Computed values

PBE gives a sheet of ScGe2SbSe5 (+3% biaxial strain in its plane) (remark: doubtful) an ionisation energy of 5.27 eV. r2SCAN gives ordered Ba₀.₇₅Sr₀.₂₅Si₂ (R32, no. 155) ((112̄0) plane strained biaxially by +1.6%) (remark: doubtful: the gap is so narrow that the bands may be crossed or inverted) a calculated bandgap energy of 0.12 eV. PET-OMat-S (machine-learned potential) predicts that TaNb₅N₆ (Pmm2, no. 25) has an E_f of -1.16 eV/atom. PBEsol predicts that IrCoSi₂ (P2₁, no. 4) (uniaxial strain ε = -2% along [100]) has a longest Co–neighbour distance in the first coordination sphere of 2.835 Å and an average strain perpendicular to the loading direction of 0.763 %. rigid-ion Morse (force field) predicts that MgAl2ZrO6 (R32) (at 1.5 GPa) has a V/N of 9.5 Å³ per atom. rev-vdW-DF2 gives SnMoS₂Te₂ (P3m1, no. 156) an E_f of -0.30 eV/atom. LDA gives Hf₂Zr₃TaN₆ (P3m1, no. 156) ((0001) plane strained biaxially by -4.5%) a calculated bandgap energy of 0.00 eV. PBEsol gives rutile-type silica a compression modulus of 294 GPa. When SiO2 (P42/mnm) is measured, the bulk modulus is 288 GPa (stishovite, high-pressure X-ray diffraction). LDA predicts that PbMgF₄ (Pmn2₁, no. 31) has a V/N of 12.3 Å³ per atom. EAM (force field) gives Co₂Ni₂Cu (R3m, no. 160) ((0001) plane strained biaxially by -0.75%) a strain-induced change in total energy of 1.442 meV/atom and a ⟨σ_∥⟩ (tension positive) of -2.815 GPa. PBE predicts that In₂Ga₂Al₃As₇ (I4̄m2, no. 119) (at the lattice parameters of In₂Ga₂Al₃P₇) has a reciprocal of the direction-averaged inverse hole effective mass of 0.175 m₀. PET-OMat-S (machine-learned potential) predicts that MgCdCa₂O₄ (P3m1, no. 156) (remark: without LO-TO splitting) has an ω_max(Γ) of 614 cm-1. Tersoff (force field) predicts that ordered Ge₀.₁₂₅Si₀.₈₇₅ (Amm2, no. 38) ((100) plane strained biaxially by +0.5%) has a strain-induced change in total energy of 0.613 meV/atom and a ⟨σ_∥⟩ (tension positive) of 0.963 GPa. r2SCAN predicts that Mg2Co3Pt3C2 (P-4m2) has a lattice parameter along the a axis of 4.003 Å, a unit-cell edge length c of 8.018 Å, a density ρ of 10.79 g/cm3 and a mean nearest-neighbour (NN) spacing of 2.140 Å. RPBE gives a free-standing 2D crystal of HfSnTe₄ (remark: doubtful) a DOS near E_F (about ±0.2 eV) of 0.297 states/eV per atom. PET-OMat-S (machine-learned potential) gives ordered Ge₀.₂Si₀.₈C (R3m, no. 160) ((0001) plane strained biaxially by -1.5%) a V/N of 10.5 Å³ per atom.